First-principles data

According to DFT-PBEsol, In2GaAlAs4 (I-42m, No. 121) (remark: doubtful: the gap is so narrow that the bands may be inverted) has a direction-averaged hole mass mh (harmonic mean) of 0.052 m0.
At the rev-vdW-DF2 level, ordered Mo0.75W0.25O3 (Cm, No. 8) (under biaxial strain of +2% in the (001) plane) (remark: doubtful) shows a direction-averaged hole mass mh (harmonic mean) of 1.865 m0.